Computed values

SrCa3Cl8 in Pm-3m / PBEsol+D3 / directionally averaged hole effective mass (harmonic mean): 0.959 mₑ
Sr2V2O7 (distrontium divanadate) in C2/m / DFT (PBEsol) / directionally averaged hole effective mass (harmonic mean): 2.818 mₑ / modulus of rigidity (Hill average): 23.64 GPa / E_Hill: 63.16 GPa / Poisson's ratio (Voigt–Reuss–Hill average): 0.336 / longitudinal acoustic velocity (polycrystalline average): 5.144 km s⁻¹ / polycrystalline transverse sound velocity: 2.555 km s⁻¹
LiN3 (lithium azide) in R-3m / SCAN+rVV10 (remark: doubtful) / directionally averaged hole effective mass (harmonic mean): 1.889 mₑ
AuGaS2 in I-42d / r2SCAN meta-GGA / directionally averaged hole effective mass (harmonic mean): 0.204 mₑ
SrSn2Te3 in P-3m1 / GLLB-SC / directionally averaged hole effective mass (harmonic mean): 0.221 mₑ
AgZn2AlSe2S2 in Fmm2 / r²SCAN+D3(BJ) / directionally averaged hole effective mass (harmonic mean): 0.913 mₑ / highest phonon frequency at q = 0 for the cell used in the calculation: 427.6 cm^-1 / enthalpy of mixing ΔH_mix from the I-42m end members AgZn2AlSe4 and AgZn2AlS4: 7.181 meV atom⁻¹
CaSnSeO6 in P312 / DFT-LDA / directionally averaged hole effective mass (harmonic mean): 3.470 mₑ / modulus of rigidity (Hill average): 58.66 GPa / E_Hill: 151.2 GPa / elastic constant C11: 270.6 GPa / elastic constant C12: 132.0 GPa
Hg2Zn3S5 in R3m / r2SCAN meta-GGA / directionally averaged hole effective mass (harmonic mean): 0.378 mₑ